According to r2SCAN on r2SCAN+rVV10 geometries, the adsorbed product of the step InMe3 → InMe2* + Me* on bare Ir(111) (coverage 0.98 per nm²) (remark: the product may have lower forms) has a work function after adsorption of 4.96 eV.
At the detailed balance with unit sticking on optB88-vdW//rev-vdW-DF2 level, SiBrI3 adsorbed on the Si-terminated (112) surface of tetragonal MoSi2 (remark: the same calculation in rev-vdW-DF2 missed its lab check on binding energies) shows a desorption rate constant at 200 °C, log10(k/s⁻¹) of 7.8, a desorption rate constant at 300 °C, log10(k/s⁻¹) of 9.4 and a desorption rate constant at 400 °C, log10(k/s⁻¹) of 10.5.
At the rev-vdW-DF2//r2SCAN+rVV10 level, the reaction Rh* + 3 Hhfac(g) → Rh(hfac)3(g) + 1.5 H2(g) at the added Rh atom (originally bonded to 3 Rh) on Rh(111) slab with an adatom (1.55 nm^2 surface supercell) (remark: not checked against measurements; its electronic state is in doubt; r2SCAN+rVV10's magnetism here may be an artefact) shows an energy of the overall reaction per atom removed of -1.14 eV.
At the ωB97M-V//ωB97X-D3(BJ) level, the gas-phase ion-pair formation e⁻ + SiH(OEt)2 → SiH(OEt)⁻ + OEt⁺ (rearranged) + e⁻ (remark: not checked against measurements) shows a 0 K thermochemical limit for the reaction of 9.12 eV.
According to r2SCAN+rVV10, an Al atom (in C4H10Al; bonded to 2 C, and to 2 Si of the surface) of reacted AlEt3 (split into C4H10Al (on Si) and C2H5 (on Si)) on bare Si(100) p(2×2) surface with tilted dimers (adsorbate coverage of 0.85 per nm²) (remark: other products may be lower) has a r(Al-C) of 1.98 Å, a shortest Al(adsorbate)–Si(surface) bond length of 2.58 Å, a d_max(Al–Si) to the surface of 2.65 Å and a vertical offset Δz from the highest non-H atom of the pre-adsorption surface of 1.6 Å.
At the PBE0-D3(BJ)/SMD//B3LYP-D4 level, the aqueous cleavage of the Si-O bond of Si(OH)2-O in the ring Si(OH)2O(SiH2O)4 (a cluster model of SiO2) by water (helped by H3PO4) (with 3 extra explicit water molecules and 1 M etchant, via an associative route) (remark: this method missed its lab check) shows a Gibbs free energy of association of the separated reactants into the reactant complex at 25 °C of 6.0 kJ mol⁻¹, a Gibbs free energy of the first transition state (Si-O bond formation) relative to the separated reactants at 25 °C of 60.9 kJ mol⁻¹, a Gibbs free energy at 25 °C of adduct intermediate Int1 referenced to the infinitely separated reactants of 49.2 kJ mol⁻¹, a ΔG(separated reactants → adduct Int2) at 25 °C of 84.6 kJ mol⁻¹, a relative Gibbs energy of TS3 (Si-O scission and H transfer, 25 °C, separated reactants = 0) of 86.9 kJ mol⁻¹ and a product-complex free energy at 25 °C, referenced to the free reactants of 25.3 kJ mol⁻¹.
At the RPBE level, a single silicon atom on the (0001) face of cobalt (remark: not checked against measurements) shows an adsorption energy relative to the free atom (negative = bound) of -4.350 eV.
According to DD-RSH-CAM, W on the Cd site in wurtzite CdS (remark: a charge may not be stable) has a highest stable defect charge state of 4 e.
According to r2SCAN+rVV10//rev-vdW-DF2, CH3CHNC(CH3)NC(CH2)CH3 adsorbed on Ni-terminated δ-Ni2Si(100) (axes b < a < c) (remark: the same calculation in rev-vdW-DF2 missed its lab check) has an Ead (negative = bound) of -3.53 eV and a formation energy w.r.t. CH4(g) + NH3(g) + H2(g) of 6.39 eV.
According to rev-vdW-DF2//r2SCAN+rVV10, methoxo(methyl)bis(methylcyclopentadienyl)hafnium adsorbed on a full inhibitor layer of bis(dimethylamino)dimethylsilane (bound by SiMe2(NMe2)2 + H* → SiC4H12N* + C2H7N; 2.1 per nm²), less one molecule per cell, on amorphous SiO2 film surface with an areal OH density of 4.1/nm² (simulation cell cross-section 1.45 nm²) (remark: not checked against measurements; one patch of a glass that a learned potential made; the reference layer relaxed to a lower form; the slab has a lower form) has an energy of molecular adsorption, with negative values meaning bound of -0.86 eV.
At the HSE06//r2SCAN+rVV10 level, initially clean amorphous HfO2 after adsorption of 2.5 HF/nm² (1.20 nm^2 surface supercell) (remark: a rebuilt layer, which a real surface needn't reach; one patch of a glass that a learned potential made) shows a highest occupied state of the slab's upper half relative to the vacuum level of -7.05 eV and a conduction band minimum of the slab's upper half relative to vacuum of -1.65 eV.
According to ωB97X-D3(BJ), gaseous SiH(NEt2)2 (name: bis(diethylamido)hydridosilicon) has a zero-point energy of 7.874 eV.
According to PBEsol, B3-type Ga0.75Sc0.25N with Y at 4.17% cation-site occupancy (cell and ions relaxed to zero stress, single Ga34Sc12Y2N48 SQS cell) (remark: not checked against measurements) has a ΔE relative to wurtzite of 58.4 meV per formula unit.
According to r²SCAN, Zn_Hf at the (0001) I2 stacking fault in hexagonal Hf (No. 194) (remark: this method missed its lab check) has a Δγ per 1% of sites (dilute random solution estimate) of -14.5 mJ/m².
According to transition-state theory on rev-vdW-DF2//r2SCAN+rVV10, the reaction MoF6 → MoF5* + F* at a full inhibitor layer of butylphosphonic acid (bound by BuPO3H2 → PC4H10O3* + ½ H2; 5.6 per nm²) on bare TiN(100) (1.78 nm² cell, gas at 10 Pa) (remark: not checked against measurements; from a constrained structure, not a true saddle; its electronic state is in doubt; the adsorbed precursor is ionized, so this holds only at about one per cell; the final products' energy is unknown; with estimated vibrations) has a log10 of the net rate per site in s⁻¹ at 250 °C, ignoring competing reactions of -57.6, a log10 of the net rate per site in s⁻¹ at 400 °C, ignoring competing reactions of -44.9 and a log10 of the net rate per site in s⁻¹ at 550 °C, ignoring competing reactions of -36.8.
At the CCSD(T)//ωB97X-D3(BJ) level, gaseous Ge(NH2)4 (name: tetraaminogermane) (remark: not checked against measurements) shows a vertical IP of 9.33 eV and an IP_ad of 8.69 eV.